First-principles data

r2SCAN+rVV10 gives Ni2SbTe (space group P-6m2, no. 187) a bulk modulus of 119 GPa.